At the MACE-MPA-0 (machine-learned potential) level, ordered CdSe₀.₅Te₀.₅ (P2, no. 3) shows an E_f of -0.44 eV/atom.
At the RPBE level, In3AlP2N2 (Imm2) (remark: doubtful: it includes the strain energy of another functional's geometry) shows an E_f of -0.04 eV/atom.